Task: estimate the ωB97X-D3(BJ) result for the product complex of the gas-phase reaction Al(CH3CH(CH3)O)(CH3)2 + Si(OCH3)(OSiH3)3 → Al(CH3CH(CH3)O)(CH3O)(CH3) + Si(CH3)(OSiH3)3 (singlet; second reactant: a molecular model of a methoxy group; surface modeled: silica).
Answer: Al-C distance (bond that the reaction breaks) 3.41 Å, Al-C Mayer bond order (bond that the reaction breaks) 0.03, Si-O distance (bond that the reaction breaks) 3.69 Å, Si-O Mayer bond order (bond that the reaction breaks) 0.00, Al-O distance (bond that the reaction forms) 1.71 Å and Al-O Mayer bond order (bond that the reaction forms) 1.14

Q: What does optB88-vdW//rev-vdW-DF2 give for the elementary step MoHOCl₃* + H* → MoOCl₃* + H₂* on Mo(110) (remark: this method puts whole depositions too far uphill)?
A: The reaction energy (each species adsorbed separately) is 0.44 eV.

Q: What does ωB97M-V//ωB97X-D3(BJ) give for the gas-phase dissociative ionization e⁻ + GeCl(OMe) → GeCl⁺ + OCH3 + 2 e⁻ (remark: not checked against measurements)?
A: The thermochemical threshold energy at 0 K is 11.18 eV.

Q: What does detailed balance with unit sticking on RPBE//rev-vdW-DF2 give for SiCl₂ adsorbate on Si-terminated RhSi(011) with the MnP structure (lattice axes b < a < c) (remark: the same calculation in rev-vdW-DF2 missed its lab check on binding energies)?
A: The log10 of the desorption rate constant in s⁻¹ (200 °C) is -2.3, the log10 of the desorption rate constant in s⁻¹ (300 °C) is 1.0 and the log10 of the desorption rate constant in s⁻¹ (400 °C) is 3.3.

Q: What does r2SCAN ΔSCF on r2SCAN+rVV10 geometries give for a C atom (in C2H6N; bonded to 3 H and N; one of 2 alike) of reacted Sn(NMe2)4 (split into C6H18N3Sn (on Ru) and C2H6N (on Ru)) on Ru(0001), with a quarter layer of O in hcp hollows (2×2) (coverage 0.99 per nm²) (remark: not checked against measurements; other products may be lower)?
A: The core-level C 1s binding-energy shift (relative to C bonded to 3 H and N in gaseous Sn(NMe2)4, after adding the adsorbate-free surface's work function) is -1.03 eV, the initial-state part of the C 1s shift (relative to C bonded to 3 H and N in gaseous Sn(NMe2)4, after adding the adsorbate-free surface's work function) is 1.33 eV and the final-state (screening) part of the C 1s shift (relative to C bonded to 3 H and N in gaseous Sn(NMe2)4, after adding the adsorbate-free surface's work function) is -2.36 eV.

Task: estimate the transition-state theory on rev-vdW-DF2//r2SCAN+rVV10 (no better than guessing on published processes) result for the initial uptake of tricarbonyl(trimethylenemethane)ruthenium after the inhibitor (dimethylamino)trimethylsilane (100 Pa; a layer with a one-molecule gap in each cell wherever it stays) on bare W(110) versus amorphous SiO2 with 4.1 OH per nm² (precursor at 10 Pa) (remark: this method missed its lab check on sticking probabilities; first steps on ideal surfaces, not a film's selectivity; one patch of a glass that a learned potential made; the limits are for a further step that takes 1 s or no time; the reference surface relaxed to a lower form; the slab has a lower form; this approach missed its lab check on selectivity; uptake on SiO2 is rough; uptake on W(110) may be too high).
Answer: lower limit of log10 of the uptake rate on W(110) over that on SiO2 (250 °C) 16.8 and upper limit of log10 of the uptake rate on W(110) over that on SiO2 (250 °C) 19.3

Task: estimate the CCSD(T)//ωB97X-D3(BJ) result for gaseous CoOI (name: iodooxocobalt) (remark: not checked against measurements; probably a little low, as the bonds to iodine come out too short).
Answer: vertical electron affinity 2.81 eV and anion vertical detachment energy 2.93 eV

Q: What does rev-vdW-DF2 give for the CH₃NH₂/Cu(111) adsorption system (remark: this method missed its lab check on binding energies)?
A: The harmonic free energy of adsorption at 10 Pa (200 °C) is 0.39 eV, the harmonic free energy of adsorption at 10 Pa (300 °C) is 0.63 eV and the harmonic free energy of adsorption at 10 Pa (400 °C) is 0.86 eV.

Task: estimate the r2SCAN+rVV10//rev-vdW-DF2 result for CH₃NCH(a) → CH₂NCH(a) + H(a) on the Si-terminated (111) face of NiSi₂ (remark: not checked against measurements; the surface itself rearranges).
Answer: reaction energy (each species adsorbed separately) 0.25 eV

Task: estimate the harmonic transition-state theory on r2SCAN+rVV10//rev-vdW-DF2 result for the reaction RhCp(CO)2* + O* → Rh(cyclo[CCHCHCHCH])(CO)2* + OH* on Rh(111) precovered with 5.1 O per nm² (1.57 nm² cell) (remark: the same calculation in rev-vdW-DF2 missed its lab check on clean surfaces' barriers; the slab's lower magnetic state isn't used; may be too fast, as any rise to the separated fragments isn't counted).
Answer: log10 of the forward rate constant in s⁻¹ (200 °C, per site at unit coverages) -3.3, log10 of the forward rate constant in s⁻¹ (300 °C, per site at unit coverages) -0.5 and log10 of the forward rate constant in s⁻¹ (400 °C, per site at unit coverages) 1.5

Q: What does r2SCAN meta-GGA give for an O atom (bonded to 1 Ga and 2 Zn; 3.90 Å from the defect) at an O vacancy holding one H (charge +1; as H on metal; the missing O was bonded to 2 Ga and 1 Zn; nearest metals Ga at 1.8 Å, Zn at 2.3 Å, Ga at 2.3 Å, Zn at 3.1 Å and Ga at 3.1 Å) in amorphous In-Ga-Zn oxide (In:Ga:Zn = 1:3:6) (remark: such values missed their lab check; a learned potential made the glass; the sign means little, as η is near 1)?
A: The quadrupole coupling C_Q of ¹⁷O is -4.47 MHz and the field-gradient asymmetry η is 0.95.

Task: estimate the DFT (PBEsol) result for the Σ7 (21-30) twin boundary in WC-type TaN (remark: not checked against measurements; a lower structure may exist).
Answer: work of separation 5.13 J/m²